| formula | space group | case | method | E_strained − E_unstrained [meV/atom] | average in-plane normal stress (+ tensile, − compressive) [GPa] |
|---|---|---|---|---|---|
| tetragonal AgAl3 | P4/mmm, #123 | -3% biaxial strain in the (001) plane | DFT-PBE | 19.41 | -6.541 |